Computed values

Q: What does PBEsol give for FePt3Ni2 in Cmmm?
A: The electronic DOS in a window of about ±0.4 eV centered on the Fermi energy is 1.218 states/eV per atom, the spin polarization P close to the Fermi level is -30.72 % and the highest spin moment of any atom is 3.046 μ_B.

Task: estimate the LDA result for the (100) TiVAs surface in No. 129 (10.6 Å film) (remark: doubtful: it includes the strain energy of another functional's geometry).
Answer: surface energy per unit area 2.35 J m⁻²

Task: estimate the r2SCAN+D3(BJ) result for a W_Sc center (12-fold site) in Sc5Pd4Si6 in No. 12 (1 in 10).
Answer: ΔE_sub 3.07 eV

Task: estimate the PBEsol result for the (001) surface of NaMoF6 in Fm-3m (8.3 Å film).
Answer: electronic DOS in a window of about ±0.2 eV centered on the Fermi energy 0.941 states/eV per atom, spin polarization P close to the Fermi level 99.96 % and highest spin moment of any atom 0.815 μ_B